Simulation summary

PBE gives the SnRbCsBr$_6$ (1 1 0) surface (#216) (film thickness 7.9 Å) an ionization potential of 6.63 eV.
HSE03 predicts that an isolated sheet of BiMnSbTe$_4$ (#160) (2L) has an ionization potential of 4.54 eV.